DFT results

* Pb2SnS4 in Ama2: PBE hole effective mass (harmonic mean over directions) 0.953 m_0
* tetragonal WO₃ in No. 129, -3% isotropic strain within the (001) plane: LDA (remark: doubtful) hole effective mass (harmonic mean over directions) 1.551 m_0
* trigonal SnAlSrH in No. 156: r2SCAN hole effective mass (harmonic mean over directions) 0.192 m_0, Voigt–Reuss–Hill shear modulus 34.41 GPa, Hill-averaged Young's modulus 82.20 GPa, elastic tensor component C11 118.7 GPa, elastic tensor component C12 31.27 GPa
* cubic PbTlBr₃ in No. 221: WC hole effective mass (harmonic mean over directions) 0.124 m_0
* orthorhombic TiHfSr₂O₆ in No. 38, +2.4% strain applied along the [100] axis: LDA hole effective mass (harmonic mean over directions) 1.465 m_0
* monoclinic Ge₃Si₃N₈ in No. 6: PBE hole effective mass (harmonic mean over directions) 1.348 m_0
* hexagonal NaRb₅Se₃ in No. 189: r2SCAN hole effective mass (harmonic mean over directions) 0.871 m_0
* rhombohedral Al₂PAs in No. 160: PBE hole effective mass (harmonic mean over directions) 0.277 m_0, Voigt–Reuss–Hill shear modulus 43.31 GPa, Hill-averaged Young's modulus 108.9 GPa, elastic tensor component C11 140.3 GPa, elastic tensor component C12 46.05 GPa
* trigonal GeSb₂O₆ in No. 162: PBEsol hole effective mass (harmonic mean over directions) 0.622 m_0, Voigt–Reuss–Hill shear modulus 49.63 GPa, Hill-averaged Young's modulus 129.7 GPa, elastic tensor component C11 250.3 GPa, elastic tensor component C12 127.6 GPa
* monoclinic GaAlCs₂S₄ in No. 5: r2SCAN hole effective mass (harmonic mean over directions) 2.080 m_0
* tetragonal ZrPbO₂Se in No. 123, at 10 gigapascals: PBEsol (remark: doubtful: the cell may not be fully relaxed) hole effective mass (harmonic mean over directions) 0.160 m_0
* orthorhombic Si₂GeO₆ in No. 21: PBEsol (remark: doubtful) hole effective mass (harmonic mean over directions) 3.024 m_0
* rhombohedral SiGe₅N₈ in No. 166: PBE hole effective mass (harmonic mean over directions) 0.784 m_0
* monoclinic In₂Sc₃YN₆ in No. 8: WC hole effective mass (harmonic mean over directions) 0.455 m_0
* Mo4S5Se3 in Cm: vdW-DF2 hole effective mass (harmonic mean over directions) 0.960 m_0
* cubic perovskite SnCaO₃: PBEsol (remark: doubtful) hole effective mass (harmonic mean over directions) 1.013 m_0
* 21R-SiC, -1.6% isotropic strain within the (0001) plane: GFN1-xTB (tight binding) hole effective mass (harmonic mean over directions) 1.069 m_0 [observed: unstrained SiC (4H, P63mc): hole mass = 1 m_e (300 K)]
* tetragonal Zr₂SrBaO₆ in No. 123, applied [100]–[001] shear of +2.25%: LDA (remark: doubtful) hole effective mass (harmonic mean over directions) 1.192 m_0
* HScO2 in Pa-3: PBEsol hole effective mass (harmonic mean over directions) 0.922 m_0
* tetragonal Ga₃Fe in No. 136, +2.4% isotropic strain within the (001) plane: PBEsol (remark: doubtful: the gap is so narrow that the bands may be inverted) hole effective mass (harmonic mean over directions) 0.595 m_0
* tetragonal HgPbS₂ in No. 115: LDA (remark: doubtful) hole effective mass (harmonic mean over directions) 0.622 m_0
* CsKMgSe2 in P-4m2, at 3 GPa: GLLB-SC (remark: doubtful) hole effective mass (harmonic mean over directions) 1.426 m_0
* HfZrSi2O8 in I-4m2: r2SCAN hole effective mass (harmonic mean over directions) 2.361 m_0
* cubic NiK₂F₆ in No. 225, using the Rb₂NiF₆ cell parameters: PBEsol (remark: doubtful) hole effective mass (harmonic mean over directions) 8.236 m_0